When Mg3Cu3P4 (P-43m) (on the lattice of Mg3Cu3As4) is calculated with DFT-PBEsol, the electronic DOS in a window of about ±0.2 eV centered on the Fermi energy is 0.536 states/eV per atom. We ran LDA+U on Cs2NaInF6 (Fm-3m) and found that its Poisson's ratio from the Hill-averaged bulk and shear moduli is 0.278, its longitudinal wave velocity of the polycrystalline aggregate is 4.130 km/s, its S-wave velocity of the polycrystalline material is 2.292 km/s and its elastic Debye temperature θ_D is 300.4 K. When orthorhombic As3 In4 N1 (#25) (lattice parameters set to In₄NP₃ values) is calculated with PBEsol+D3(BJ), the electronic DOS in a window of about ±0.2 eV centered on the Fermi energy is 0.046 states/eV per atom. When C3H3BrO2 (Cmc21) (at 1 GPa) is calculated with OFR2 (remark: doubtful), the electron band mass is 3.97 mₑ.